DFT results

DFT-PBEsol run on hexagonal Ti (titanium) (P63/mmc, #194), randomly distributed P_Ti substitutional defects, 3.1 for every 100 atomic sites of the perfect crystal finished: typical distance from P to the nearest P = 3.99 Å, typical distance from P to the nearest Ti = 2.68 Å, typical distance from Ti to the nearest Ti = 2.79 Å